rhombohedral Hf2AlN [R3m, no. 160]; DFT (r2SCAN); atomic volume 15.6 Å³ per atom
hexagonal SrPdGa [P-62m, no. 189]; DFT (r2SCAN); atomic volume 22.2 Å³ per atom
monoclinic C4O2Se4 [P2_1/c, no. 14]; rVV10; atomic volume 18.8 Å³ per atom
trigonal Ta2MoSe4Te2 [P3m1, no. 156], under biaxial strain of +4.5% in the (0001) plane; r2SCAN+rVV10; atomic volume 25.8 Å³ per atom
Ni2AuIn2 [P3m1], at 16 GPa; DFT (PBEsol); atomic volume 15.0 Å³ per atom
Y3NiAg2 [P4/mmm]; DFT (r2SCAN); atomic volume 22.2 Å³ per atom
AgCuHgSnTe4 [I-4], -3% uniaxial strain along [100]; DFT (r2SCAN); atomic volume 31.8 Å³ per atom
trigonal Cu2FeAlO4 [P-3m1, no. 164], under biaxial strain of +2% in the (10-10) plane; DFT (PBEsol); atomic volume 10.0 Å³ per atom
hexagonal Ba2CuAgSb2 [P-6m2, no. 187], +2% [11-20] uniaxial strain; PET-MAD-S 1.6 (machine-learned potential); atomic volume 30.9 Å³ per atom
rhombohedral ZnInSbSe [R3m, no. 160]; SevenNet-l3i5 (machine-learned potential); atomic volume 30.8 Å³ per atom
Fe5Co2Ni [R3m]; DFT (r2SCAN); atomic volume 11.5 Å³ per atom
rhombohedral Au2SbSe [R-3m, no. 166]; HSE12s; atomic volume 21.6 Å³ per atom